At the r2SCAN level, the Ru-O pair (Ru on Mo's site and interstitial O) in Mo (Im-3m) (108-site supercell, 2.95 Å apart, sharing 2 host neighbours, O beside 4 Mo) shows a change in relaxation volume upon pair formation of 1.1 Å3, a maximum host-atom displacement of 0.22 Å, a Bader charge on Ru of -0.80 e, a shortest ruthenium-molybdenum distance of 2.68 Å, an offset Δr(Ru) from the lattice site of 0.09 Å and a Bader charge on O of -1.22 e.